Relaxed structures from a DFT study of H on N's site at the threading screw (c-type) dislocation in AlN (P63mc)

They can include metastable forms and reference structures, such as a clean host or a free molecule. Learned potentials proposed many of the starting structures, and made any amorphous part.

The defect in the dipole's cell (Al336HN335), relaxed in r2SCAN:
672
Lattice="17.0646 -18.8737 2.4891 20.2065 18.8737 -2.4891 0 0 9.9566" pbc="T T T"
N 26.644 11.674 -1.413
N 17.376 11.677 -1.322
N 15.853 14.324 -1.305
N 20.459 11.693 -1.198
N 23.554 11.688 -1.23
N 18.915 14.406 -1.085
Al 14.226 9.899 -1.019
N 22.012 14.4 -1.039
Al 26.672 9.871 -0.87
Al 15.799 7.229 -0.823
Al 17.351 9.886 -0.76
Al 15.798 12.539 -0.811
N 20.472 17.107 -0.78
Al 25.12 7.177 -0.747
Al 23.563 9.88 -0.687
Al 25.121 12.572 -0.669
Al 17.346 4.507 -0.559
Al 18.9 7.191 -0.647
Al 22.01 7.185 -0.622
Al 20.454 9.886 -0.649
Al 18.901 12.584 -0.612
Al 22.011 12.58 -0.566
Al 20.455 4.494 -0.471
Al 23.576 4.482 -0.528
Al 17.349 15.272 -0.492
Al 20.461 15.276 -0.376
Al 18.903 1.809 -0.239
Al 22.02 1.799 -0.238
N 34.412 1.825 -0.227
N 4.92 4.511 -0.106
N 31.252 1.852 0.033
Al 1.818 0.887 0.1
Al 4.908 0.884 0.096
N 7.984 4.622 0.096
Al 14.112 -0.921 0.196
Al 26.677 -0.923 0.2
Al 35.987 0.891 0.158
N 9.339 2.081 0.176
N 32.843 4.514 0.23
Al 7.947 0.93 0.252
Al 32.819 0.941 0.301
N 9.599 7.218 0.4
Al 15.762 -3.579 0.491
Al 25.07 -3.589 0.507
Al 6.46 3.6 0.482
N 11.155 9.908 0.541
N 11.065 -4.506 0.602
N 11.161 4.515 0.587
N 29.806 -4.486 0.663
Al 11.067 1.504 0.674
N 29.723 4.482 0.696
Al 12.662 -3.529 0.824
Al 29.826 -1.469 0.846
Al 7.982 6.357 0.806
N 12.709 7.217 0.759
Al 26.608 -6.311 0.882
Al 28.115 -3.681 0.879
Al 31.327 3.516 0.923
Al 9.452 3.78 0.882
N 28.191 7.177 0.884
N 14.257 9.915 0.883
N 12.874 1.97 1.036
N 26.635 9.868 1.03
N 7.98 -4.491 1.06
N 26.632 4.463 1.122
N 14.281 4.563 1.095
N 15.816 7.221 1.078
N 17.36 9.909 1.14
N 15.804 12.617 1.087
Al 11.129 -6.29 1.181
N 31.586 -1.977 1.189
N 9.566 -1.737 1.227
Al 11.118 6.315 1.165
N 25.088 7.174 1.151
N 23.544 9.889 1.214
N 25.093 12.591 1.233
Al 9.572 -8.999 1.324
Al 29.733 -6.277 1.271
N 28.227 1.69 1.256
N 17.344 4.479 1.341
Al 29.782 6.264 1.289
N 18.901 7.187 1.254
N 21.997 7.18 1.28
Al 12.67 9.011 1.318
N 20.451 9.895 1.252
N 18.906 12.611 1.288
N 22 12.6 1.334
N 4.905 -4.481 1.353
N 20.443 4.473 1.43
N 23.547 4.466 1.375
N 17.349 15.315 1.402
Al 9.566 -3.62 1.514
N 6.436 -1.778 1.533
Al 28.222 8.968 1.47
Al 14.215 11.704 1.48
N 20.452 15.304 1.523
Al 8.017 -6.306 1.556
N 15.766 1.753 1.576
N 25.076 1.756 1.551
Al 28.219 3.576 1.571
Al 12.704 3.69 1.557
Al 26.667 6.277 1.637
Al 14.235 6.353 1.575
Al 15.783 9.016 1.625
Al 31.346 -3.701 1.675
N 3.362 -1.772 1.678
N 34.446 -1.746 1.657
N 18.877 1.77 1.662
N 21.985 1.766 1.664
Al 25.107 8.971 1.72
Al 26.654 11.643 1.67
Al 17.332 6.302 1.812
Al 18.892 8.992 1.803
Al 22.001 8.984 1.836
Al 17.336 11.698 1.759
Al 23.556 11.677 1.848
Al 15.759 14.402 1.771
Al 6.472 -3.613 1.922
Al 15.77 3.611 1.912
Al 20.444 6.291 1.91
Al 23.556 6.284 1.858
Al 20.446 11.686 1.879
N 17.297 -0.928 1.984
N 20.421 -0.925 1.968
N 23.534 -0.936 1.991
N 1.809 0.925 2.001
N 4.91 0.93 2.002
Al 25.112 3.591 1.951
Al 18.885 14.387 1.992
Al 22.004 14.376 2.038
Al 3.364 -3.603 2.084
N 14.089 -0.974 2.116
N 26.627 -0.987 2.077
N 7.953 0.942 2.118
N 35.966 0.933 2.053
Al 18.882 3.602 2.069
Al 21.995 3.596 2.08
Al 7.887 -0.885 2.228
Al 10.67 -0.711 2.207
Al 14.133 0.95 2.185
Al 26.539 0.858 2.229
N 32.776 0.97 2.218
N 18.877 -14.371 2.338
N 18.864 -3.611 2.251
N 21.978 -3.615 2.261
Al 4.903 -0.911 2.344
Al 32.84 -0.932 2.302
Al 29.31 0.708 2.307
Al 17.312 0.912 2.33
Al 23.526 0.904 2.338
Al 20.45 17.07 2.293
N 15.758 -14.367 2.436
N 20.423 -6.295 2.432
N 15.746 -3.617 2.386
N 25.087 -3.631 2.403
Al 1.815 -0.908 2.389
Al 35.985 -0.904 2.401
Al 20.427 0.909 2.357
N 10.98 1.005 2.438
N 6.478 3.624 2.389
N 17.318 -11.685 2.519
N 20.428 -11.676 2.486
N 18.871 -8.988 2.519
N 21.978 -8.977 2.549
N 17.313 -6.299 2.489
N 23.537 -6.303 2.526
N 23.524 -11.641 2.604
N 15.764 -9.001 2.634
N 29.643 -1.012 2.58
N 14.203 -11.675 2.7
N 25.098 -8.988 2.73
N 14.203 -6.34 2.691
N 12.632 -3.682 2.729
N 28.182 -3.683 2.748
Al 15.735 -1.767 2.723
Al 18.863 -1.781 2.655
Al 21.973 -1.785 2.662
Al 3.362 1.784 2.682
N 9.556 3.704 2.741
N 8.027 6.334 2.706
N 26.644 -6.319 2.776
Al 25.068 -1.793 2.758
Al 6.442 1.789 2.778
Al 34.407 1.775 2.809
N 31.289 3.657 2.833
Al 17.328 -15.289 2.886
Al 20.429 -15.292 2.86
N 12.639 -8.996 2.89
Al 20.42 -4.477 2.903
Al 18.879 -12.594 3.037
N 11.077 -11.686 3.005
Al 17.321 -4.478 2.962
Al 23.52 -4.484 2.986
Al 9.496 1.858 3.046
Al 4.912 4.489 2.97
Al 14.226 -15.285 3.059
Al 15.778 -12.592 3.143
Al 21.973 -12.582 3.081
Al 17.332 -9.897 3.147
Al 20.425 -9.885 3.107
Al 18.875 -7.183 3.067
Al 21.969 -7.176 3.092
N 11.081 -6.307 3.082
Al 28.114 -1.861 3.11
N 11.16 6.29 3.066
Al 23.513 -9.864 3.22
N 9.532 -8.997 3.222
Al 15.786 -7.205 3.193
N 29.776 -6.256 3.174
Al 14.237 -4.54 3.175
Al 7.98 4.53 3.227
N 29.734 6.282 3.192
N 12.708 8.988 3.218
Al 14.229 -9.892 3.33
Al 25.067 -7.189 3.269
Al 26.603 -4.509 3.251
Al 12.722 -1.96 3.317
Al 32.892 4.525 3.27
Al 12.674 -12.587 3.39
N 9.423 -3.727 3.384
Al 31.369 1.939 3.432
N 28.191 8.977 3.371
N 14.257 11.695 3.377
Al 26.633 -9.864 3.471
Al 12.676 -7.206 3.48
N 7.956 -6.335 3.456
N 12.67 3.533 3.454
N 28.074 3.68 3.453
N 14.248 6.284 3.469
N 26.611 6.311 3.539
Al 9.566 7.205 3.471
N 15.804 8.991 3.523
Al 11.121 -9.904 3.629
Al 28.181 -7.17 3.582
N 31.3 -3.513 3.565
N 25.081 8.984 3.621
Al 11.122 9.905 3.621
N 26.635 11.662 3.571
Al 11.098 -4.519 3.668
Al 11.076 4.508 3.684
N 17.345 6.277 3.711
N 18.901 8.985 3.703
N 21.995 8.983 3.738
N 17.357 11.698 3.656
N 23.548 11.694 3.749
N 15.812 14.417 3.661
Al 9.565 -7.217 3.841
Al 29.693 -4.471 3.771
N 6.429 -3.579 3.832
N 10.961 -1.369 3.802
N 15.784 3.569 3.803
Al 29.742 4.487 3.76
N 20.441 6.276 3.81
N 23.533 6.273 3.76
Al 12.662 7.204 3.848
N 20.452 11.696 3.781
N 29.613 1.334 3.916
N 25.068 3.565 3.861
N 18.906 14.408 3.896
N 22.011 14.403 3.94
N 3.342 -3.574 3.985
N 18.881 3.576 3.968
N 21.977 3.571 3.98
Al 28.217 7.188 3.954
Al 14.222 9.901 3.96
N 7.905 -0.867 4.074
N 26.535 0.844 4.088
N 14.122 0.87 4.099
Al 14.197 4.496 4.149
Al 26.663 9.867 4.112
Al 15.778 12.593 4.141
Al 7.968 -4.6 4.176
Al 9.287 -2.058 4.207
N 4.885 -0.877 4.243
N 32.786 -0.864 4.2
N 17.302 0.879 4.223
N 23.502 0.87 4.236
Al 26.614 4.566 4.231
Al 15.774 7.202 4.154
Al 25.094 7.204 4.233
Al 17.335 9.894 4.213
N 20.478 17.107 4.192
N 1.8 -0.878 4.287
N 35.958 -0.872 4.293
N 20.416 0.88 4.256
Al 12.456 1.771 4.255
Al 27.936 2.012 4.295
Al 18.884 7.193 4.329
Al 20.445 9.889 4.329
Al 23.554 9.89 4.292
Al 25.119 12.576 4.309
Al 4.903 -4.508 4.432
Al 31.118 -1.735 4.361
Al 17.312 4.499 4.416
Al 21.995 7.191 4.357
Al 18.894 12.587 4.365
Al 22.007 12.584 4.412
Al 20.431 4.498 4.506
Al 23.538 4.495 4.453
Al 17.345 15.285 4.482
N 15.797 -1.823 4.619
N 18.88 -1.811 4.553
N 21.981 -1.816 4.56
N 25.092 -1.826 4.648
N 3.387 1.811 4.582
Al 15.704 1.807 4.595
Al 20.461 15.278 4.599
Al 6.436 -1.81 4.671
Al 34.364 -1.795 4.691
N 6.524 1.811 4.679
Al 18.856 1.809 4.732
Al 21.968 1.805 4.748
Al 25.055 1.796 4.676
N 34.453 1.831 4.703
N 17.32 -15.258 4.786
N 20.433 -15.26 4.761
N 20.429 -4.5 4.803
Al 3.352 -1.809 4.763
N 18.879 -12.577 4.937
N 17.323 -4.508 4.861
N 23.546 -4.507 4.886
N 28.222 -1.89 4.937
N 9.703 1.862 4.903
N 4.943 4.501 4.873
N 14.203 -15.254 4.955
N 15.763 -12.574 5.043
N 21.988 -12.568 4.982
N 17.327 -9.896 5.046
N 20.433 -9.883 5.008
N 18.877 -7.195 4.967
N 21.986 -7.188 4.992
Al 20.429 -0.885 5.046
N 23.541 -9.872 5.119
N 15.783 -7.23 5.092
N 14.261 -4.618 5.071
N 26.668 -4.527 5.144
Al 17.339 -0.881 5.056
Al 23.53 -0.892 5.071
Al 1.829 0.887 5.078
Al 4.942 0.882 5.085
Al 36.005 0.891 5.122
N 8.061 4.521 5.118
Al 17.325 -17.087 5.193
N 14.208 -9.882 5.229
N 25.102 -7.201 5.167
N 12.909 -2.077 5.15
Al 14.3 -0.925 5.223
Al 26.673 -0.938 5.181
Al 8.135 0.925 5.182
N 32.904 4.6 5.167
N 12.651 -12.548 5.282
Al 18.88 -3.578 5.33
Al 21.979 -3.581 5.34
Al 32.964 0.934 5.331
N 31.535 2.043 5.274
Al 18.88 -14.392 5.416
N 26.669 -9.877 5.371
N 12.645 -7.212 5.382
N 9.612 7.204 5.369
Al 15.778 -14.393 5.515
N 11.088 -9.898 5.53
N 28.233 -7.184 5.482
Al 20.427 -6.277 5.511
Al 15.785 -3.595 5.452
Al 25.083 -3.585 5.484
Al 6.483 3.583 5.477
N 11.156 9.897 5.521
Al 17.334 -11.696 5.597
Al 20.428 -11.686 5.564
Al 18.88 -8.986 5.596
Al 21.973 -8.975 5.63
Al 17.334 -6.287 5.563
Al 23.528 -6.281 5.606
N 11.086 -4.509 5.567
N 11.18 4.51 5.578
Al 23.514 -11.666 5.691
Al 15.793 -9.005 5.714
N 9.536 -7.209 5.742
N 29.805 -4.473 5.669
Al 11.182 -1.498 5.652
N 29.725 4.49 5.661
N 12.705 7.203 5.745
Al 14.234 -11.68 5.773
Al 25.077 -8.982 5.809
Al 14.263 -6.351 5.784
Al 29.824 1.412 5.809
Al 9.584 3.535 5.803
Al 8.021 6.301 5.777
Al 26.627 -6.288 5.854
Al 12.795 -3.774 5.859
Al 28.174 -3.545 5.853
N 28.186 7.196 5.856
N 14.257 9.899 5.859
Al 12.675 -9.002 5.968
N 9.375 -1.964 6.019
Al 31.434 3.75 5.958
N 14.267 4.494 6.031
N 26.644 9.892 6.012
N 15.826 12.572 6.042
Al 11.121 -11.692 6.089
Al 11.127 -6.309 6.147
N 7.966 -4.557 6.081
N 28.022 1.911 6.115
N 26.613 4.53 6.138
N 15.809 7.199 6.05
N 25.082 7.199 6.135
N 17.363 9.89 6.113
N 12.682 1.743 6.197
Al 11.115 6.293 6.156
N 18.901 7.184 6.23
N 20.453 9.894 6.23
N 23.545 9.899 6.193
N 25.105 12.602 6.209
Al 9.572 -9.002 6.299
Al 29.732 -6.258 6.26
N 4.903 -4.474 6.332
N 31.352 -1.661 6.337
N 17.343 4.482 6.319
Al 29.776 6.288 6.258
N 21.996 7.183 6.259
Al 12.671 8.999 6.296
N 18.912 12.602 6.267
N 22.007 12.601 6.313
N 20.443 4.474 6.408
N 23.54 4.471 6.354
Al 28.227 8.984 6.45
Al 14.223 11.686 6.448
N 17.369 15.311 6.394
Al 9.544 -3.684 6.54
N 15.812 1.781 6.5
Al 12.681 3.624 6.486
Al 14.229 6.308 6.528
N 20.471 15.303 6.5
Al 8.011 -6.347 6.558
Al 31.295 -3.55 6.585
N 34.454 -1.756 6.591
N 6.484 -1.749 6.567
N 18.889 1.774 6.634
N 21.989 1.768 6.649
N 25.089 1.751 6.572
Al 28.189 3.654 6.612
Al 26.659 6.322 6.638
Al 15.782 8.998 6.597
Al 26.677 11.678 6.648
N 3.376 -1.768 6.663
Al 25.111 8.993 6.703
Al 17.351 11.669 6.733
Al 15.82 14.303 6.748
Al 17.334 6.301 6.79
Al 23.556 6.289 6.837
Al 18.896 8.986 6.78
Al 22.005 8.987 6.815
Al 23.567 11.685 6.826
Al 6.478 -3.607 6.901
N 20.426 -0.924 6.947
Al 15.776 3.615 6.889
Al 25.109 3.596 6.932
Al 20.446 6.291 6.888
Al 20.456 11.684 6.858
N 17.334 -0.927 6.963
N 23.51 -0.937 6.968
N 1.834 0.927 6.978
N 4.953 0.932 6.98
N 36.005 0.939 7.025
Al 18.886 3.604 7.044
Al 18.911 14.376 6.972
Al 22.023 14.377 7.016
N 17.34 -17.058 7.091
Al 3.367 -3.6 7.066
N 26.572 -0.965 7.06
N 14.295 -0.936 7.088
N 8.159 0.979 7.102
Al 21.998 3.597 7.062
N 18.873 -3.612 7.232
N 21.976 -3.618 7.241
Al 8.118 -0.945 7.172
Al 11.574 0.723 7.179
Al 14.36 0.891 7.197
Al 26.691 0.912 7.193
N 32.968 0.96 7.19
N 18.888 -14.374 7.316
Al 4.94 -0.908 7.325
Al 29.986 -0.864 7.313
Al 32.968 -0.867 7.277
Al 17.348 0.914 7.304
Al 20.439 0.909 7.335
Al 23.547 0.901 7.319
Al 20.503 17.068 7.275
N 15.774 -14.363 7.414
N 20.427 -6.3 7.411
N 15.766 -3.62 7.358
N 25.077 -3.632 7.384
N 11.271 -0.994 7.412
Al 1.829 -0.907 7.365
Al 36.003 -0.9 7.365
N 6.499 3.621 7.373
N 17.327 -11.683 7.497
N 20.438 -11.683 7.465
N 18.877 -8.991 7.497
N 21.985 -8.989 7.529
N 17.32 -6.302 7.465
N 23.536 -6.309 7.506
N 23.547 -11.675 7.587
N 15.772 -8.993 7.614
Al 18.88 -1.782 7.639
Al 21.969 -1.787 7.643
N 29.926 0.93 7.632
N 14.222 -11.649 7.673
N 25.099 -9.003 7.707
N 14.218 -6.327 7.685
N 26.637 -6.347 7.749
N 12.689 -3.697 7.718
Al 15.804 -1.784 7.745
Al 25.045 -1.784 7.719
Al 3.388 1.785 7.657
Al 6.513 1.771 7.713
N 9.612 3.687 7.709
N 8.04 6.344 7.669
Al 20.443 -15.294 7.838
N 28.153 -3.734 7.751
Al 34.48 1.795 7.827
N 31.344 3.682 7.816
Al 17.339 -15.29 7.865
N 12.643 -8.987 7.868
Al 17.331 -4.485 7.937
Al 20.423 -4.483 7.882
Al 14.239 -15.274 8.025
Al 18.886 -12.595 8.016
N 11.087 -11.673 7.992
Al 18.879 -7.187 8.046
N 11.085 -6.282 8.048
Al 23.514 -4.488 7.962
Al 12.751 -1.85 8.019
Al 28.033 -1.912 8.033
Al 4.924 4.482 7.952
Al 15.786 -12.586 8.118
Al 21.983 -12.594 8.062
Al 17.336 -9.895 8.126
Al 20.429 -9.89 8.086
Al 21.971 -7.184 8.07
Al 31.427 1.831 8.133
N 11.163 6.31 8.057
Al 23.522 -9.887 8.197
N 9.536 -8.978 8.201
Al 15.795 -7.201 8.181
Al 25.061 -7.207 8.243
N 29.779 -6.276 8.16
Al 14.265 -4.524 8.202
Al 26.578 -4.546 8.21
Al 8.008 4.544 8.156
N 29.742 6.27 8.158
N 12.71 8.998 8.195
Al 14.238 -9.875 8.31
Al 9.524 1.964 8.298
Al 32.92 4.516 8.294
N 28.195 8.969 8.35
Al 12.708 -12.538 8.376
Al 26.634 -9.88 8.447
N 9.576 -3.525 8.438
N 12.823 3.731 8.357
N 14.289 6.338 8.43
N 14.263 11.687 8.35
Al 12.679 -7.195 8.453
N 7.996 -6.277 8.453
N 31.394 -3.614 8.477
N 28.234 3.514 8.504
N 26.651 6.259 8.533
Al 9.568 7.209 8.454
N 15.817 9.004 8.498
Al 11.123 -9.889 8.61
Al 28.179 -7.18 8.559
Al 11.147 4.522 8.644
N 25.096 8.971 8.601
Al 11.12 9.903 8.598
Al 11.171 -4.501 8.665
Al 29.724 -4.481 8.712
N 17.36 6.284 8.693
N 23.55 6.263 8.737
N 18.912 8.979 8.682
N 22.003 8.978 8.716
Al 9.583 -7.196 8.832
N 6.462 -3.564 8.792
N 11.285 1.377 8.778
N 15.817 3.582 8.799
N 25.109 3.551 8.825
Al 29.824 4.483 8.757
N 20.455 6.272 8.789
Al 12.679 7.218 8.815
N 18.907 3.575 8.945
Al 28.234 7.175 8.942
N 3.364 -3.573 8.965
N 14.342 0.872 9.044
N 22.005 3.568 8.961
Al 8.05 -4.491 9.134
N 8.127 -0.864 9.087
N 33.056 -0.826 9.146
N 26.768 0.85 9.099
Al 14.28 4.602 9.147
Al 9.793 -1.766 9.244
H 30.416 -1.015 9.173
N 4.948 -0.875 9.218
N 17.365 0.879 9.204
N 20.456 0.878 9.235
N 23.578 0.867 9.214
Al 28.464 1.715 9.215
Al 12.96 2.062 9.18
Al 26.7 4.466 9.194
N 1.84 -0.877 9.264
N 36.042 -0.864 9.264
Al 4.936 -4.496 9.407
Al 31.748 -2.022 9.359
N 18.864 -1.808 9.54
N 21.99 -1.812 9.544
Al 6.547 -1.803 9.586
N 15.724 -1.807 9.647
N 25.12 -1.825 9.623
N 3.364 1.815 9.555
N 6.448 1.828 9.609
Al 15.815 1.813 9.637
Al 25.182 1.784 9.602
N 20.446 -15.259 9.738
Al 3.398 -1.807 9.733
Al 34.513 -1.793 9.719
N 17.334 -15.256 9.765
N 17.301 -4.498 9.84
N 20.421 -4.497 9.783
N 14.225 -15.245 9.928
N 18.882 -12.573 9.916
N 18.868 -7.19 9.947
N 23.538 -4.506 9.863
N 12.54 -1.857 9.877
N 15.769 -12.566 10.018
N 21.993 -12.572 9.962
N 17.321 -9.885 10.026
N 20.43 -9.882 9.986
N 21.98 -7.188 9.97
N 28.228 -1.948 9.975
Al 17.309 -0.879 10.046
Al 20.43 -0.885 10.026
Al 23.549 -0.889 10.048
N 23.538 -9.874 10.095
N 15.759 -7.198 10.077
N 25.09 -7.21 10.144
N 26.629 -4.56 10.111
N 14.183 -4.517 10.093
Al 17.35 -17.085 10.173
N 14.206 -9.876 10.209
N 12.666 -12.553 10.275
N 26.666 -9.876 10.349
Al 18.868 -3.577 10.309
Al 21.973 -3.58 10.319
Al 18.89 -14.39 10.394
N 12.632 -7.201 10.351
Al 15.791 -14.382 10.49
Al 20.431 -11.686 10.542
N 11.089 -9.894 10.508
N 28.223 -7.187 10.462
Al 17.324 -6.278 10.546
Al 20.422 -6.275 10.49
Al 17.336 -11.688 10.575
Al 18.878 -8.981 10.575
Al 21.971 -8.974 10.607
Al 23.521 -6.281 10.584
Al 23.52 -11.667 10.661
Al 15.784 -8.986 10.694
N 9.539 -7.201 10.729
Al 14.241 -11.674 10.76
Al 25.071 -8.986 10.787
Al 14.223 -6.296 10.756
Al 12.674 -8.99 10.946
Al 11.126 -11.691 11.062
N 17.324 -17.056 12.074
